{"formula": "HfSeS", "sg": "P3m1", "xc": "HSE06@PBE", "calculated band-gap energy [eV]": 1.39}
{"formula": "Cl2CsRb (10-10)", "sg": "P-3m1", "case": "16.0 Å film", "xc": "HSE06@PBE", "calculated band-gap energy [eV]": 5.82}
{"formula": "zinc blende gallium(III) nitride (110)", "case": "4.8 Å film", "xc": "PBE0@PBE", "calculated band-gap energy [eV]": 2.98, "lab value": "bulk GaN (zincblende, F-43m): band gap = 3.24 eV (300 K, direct)"}
{"formula": "AlAs6Ga4In", "sg": "P3m1", "xc": "PBEsol", "calculated band-gap energy [eV]": 0.16}
{"formula": "HgSe2Zn (11-20)", "sg": "R3m", "case": "4.1 Å film", "xc": "HSE06", "calculated band-gap energy [eV]": 2.54}
{"formula": "NbP2Ta (100)", "sg": "Imm2", "case": "10.0 Å film", "xc": "HSE06", "calculated band-gap energy [eV]": 0.00}
{"formula": "PbSi6Sn (11-20)", "sg": "R3m", "case": "8.2 Å film", "xc": "PBE", "calculated band-gap energy [eV]": 0.00}
{"formula": "wurtzite GeSi (10-10)", "case": "6.8 Å film, hydrogen-capped", "xc": "HSE06@PBE", "remark": "doubtful: the k-mesh, or the interpolation on it, may be too coarse", "calculated band-gap energy [eV]": 1.72, "lab value": "Si0.5Ge0.5 (alloy, amorphous): optical gap = 1.45 eV (film, hydrogenated a-Si,Ge:H, about 50 at.% Ge, glow discharge, Tauc plot)"}
{"formula": "Sc2S3", "sg": "C2/m", "case": "(010) surface, 21.9 Å film", "xc": "r2SCAN+rVV10", "calculated band-gap energy [eV]": 1.37, "lab value": "bulk Sc2S3 (Fddd): band gap = 2.78 eV"}
{"formula": "orthorhombic CaCl2", "sg": "Pnnm", "xc": "GLLB-SC", "calculated band-gap energy [eV]": 9.79, "lab value": "band gap = 10.5 eV (single crystal, XPS and quantum yield)"}
{"formula": "AlLu2O9Y3", "sg": "P31m", "xc": "PBE", "calculated band-gap energy [eV]": 4.30}
{"formula": "Al2O3", "sg": "R3m", "case": "(11-20) surface, 10.6 Å film", "xc": "PBE0@PBE", "calculated band-gap energy [eV]": 5.93, "lab value": "bulk Al2O3 (α, R-3c): band gap = 8.8 eV (direct)"}